Computed values

BaTbMn2O5 in #129 was studied in PBE+U, where its unit cell dimension a equals 5.618 Å and its lattice parameter c equals 7.766 Å.
In7AlN8 in Pm (+0.5% biaxial strain in the (001) plane) was studied in DFT (r2SCAN), where its unit cell dimension a equals 6.089 Å, its b-axis lattice constant equals 3.503 Å, its lattice parameter c equals 11.26 Å, its crystallographic density D_x equals 6.519 g/cm^3, its average nearest-neighbour interatomic distance equals 2.092 Å and its minimum first-shell coordination distance d_min of In equals 2.135 Å.